| Crystal | Space group | Method | Result |
|---|---|---|---|
| SrRh₂SiAs | I4mm | DFT (r2SCAN) | theoretical density 7.119 g/cc; mean nearest-neighbour (NN) spacing 2.558 Å; unit-cell parameter a 4.129 Å; lattice parameter c 10.85 Å; ⟨d⟩ from the Rh site to its 4 NNs 2.426 Å |
| lutetium zirconium titanium phosphide LuZrTi₂P₂ | I4mm | DFT-PBEsol | theoretical density 7.090 g/cc; mean nearest-neighbour (NN) spacing 2.646 Å; unit-cell parameter a 3.706 Å; lattice parameter c 14.46 Å; ⟨d⟩ from the Lu site to its 5 NNs 2.739 Å |
| silver thallium telluride AgTlTe | Cmcm | DFT (r2SCAN) | theoretical density 8.455 g/cc; mean nearest-neighbour (NN) spacing 3.092 Å; unit-cell parameter a 4.632 Å; b 15.70 Å; lattice parameter c 4.750 Å; shortest Ag nearest-neighbor distance 2.922 Å |
| cesium potassium iodide CsK₂I₃ | P3̄m1 | hybrid DFT (HSE06) | theoretical density 3.277 g/cc; mean nearest-neighbour (NN) spacing 3.645 Å; unit-cell parameter a 5.196 Å; lattice parameter c 12.82 Å; ⟨d⟩ from the I site to its 6 NNs 3.687 Å |